Calculated properties

One Cl2 molecule in Si32P4O74 model of phosphosilicate glass with one phosphorus atom per eight silicon atoms (at one cell's bottleneck, in a ring of 9 Si, 1 P and 10 O atoms, centred 2.17 Å from the nearest atom of the undisturbed glass, closest contact Cl to O 2.72 Å) was studied in transition-state theory on r²SCAN+rVV10 (remark: not checked against measurements; the glass is a bond-switching model; uncertain by an order of magnitude or more; a real film may be far more permeable), where its log10 permeability coefficient (mol m⁻¹ s⁻¹ Pa⁻¹) for that cell at 25 °C, dilute gas equals -36.2, its log10 permeability coefficient (mol m⁻¹ s⁻¹ Pa⁻¹) for that cell at 200 °C, dilute gas equals -28.8, its log10 permeability coefficient (mol m⁻¹ s⁻¹ Pa⁻¹) for that cell at 400 °C, dilute gas equals -24.9 and its log10 permeability coefficient (mol m⁻¹ s⁻¹ Pa⁻¹) for that cell at 900 °C, dilute gas equals -20.9.

Within transition-state theory on r²SCAN+rVV10, one Kr atom in glassy La2Si2O7 (remark: not checked against measurements; a learned potential made the glass; uncertain by an order of magnitude or more; a real film may be far more permeable; in some cells a lower path may be missing, or the top is approximate, as no saddle converged, or what the saddle joins is unconfirmed, or one of the path's saddles is unconfirmed, so the barrier may be too low, or the energy may include a settling of the glass, or the gas only turns or shifts at the saddle) is found to have a lg P at 25 °C (permeability P in mol/(m·s·Pa), dilute permeant, median over 5 cells) of -71.3, a lg P at 200 °C (permeability P in mol/(m·s·Pa), dilute permeant, median over 5 cells) of -50.2, a lg P at 400 °C (permeability P in mol/(m·s·Pa), dilute permeant, median over 5 cells) of -39.6 and a lg P at 900 °C (permeability P in mol/(m·s·Pa), dilute permeant, median over 5 cells) of -28.9.

One HF molecule in borosilicate glass with an atomic ratio B:Si = 4:15 (modeled as Si30B8O72) was studied in transition-state theory on r²SCAN+rVV10 (remark: not checked against measurements; the glass is a bond-switching model; uncertain by an order of magnitude or more; a real film may be far more permeable; in some cells one of the path's saddles is unconfirmed, so the barrier may be too low), where its lg P at 200 °C (permeability P in mol/(m·s·Pa), dilute permeant, median over 5 cells) equals -15.5, its lg P at 400 °C (permeability P in mol/(m·s·Pa), dilute permeant, median over 5 cells) equals -15.3 and its lg P at 900 °C (permeability P in mol/(m·s·Pa), dilute permeant, median over 5 cells) equals -15.1.

One H2 molecule in glassy Y2O3 was studied in transition-state theory on PBE0-D3(BJ) on r²SCAN+rVV10 geometries (remark: not checked against measurements; a learned potential made the glass; for the intact gas, which may also react with the glass; uncertain by an order of magnitude or more; a real film may be far more permeable; in some cells counted from a lower form of the glass, or a lower path may be missing), where its lg P at 25 °C (permeability P in mol/(m·s·Pa), dilute permeant, median over 5 cells) equals -38.6, its lg P at 200 °C (permeability P in mol/(m·s·Pa), dilute permeant, median over 5 cells) equals -29.4 and its lg P at 400 °C (permeability P in mol/(m·s·Pa), dilute permeant, median over 5 cells) equals -24.8.